| compound | space group | system | functional | result |
|---|---|---|---|---|
| Ca4RhIn | C2/c | (130) surface | DFT (r2SCAN) | surface energy 0.69 J/m² |
| Bi<sub>5</sub>Se<sub>8</sub> | #216 | - | r2SCAN+rVV10 | formation energy -0.31 eV per atom |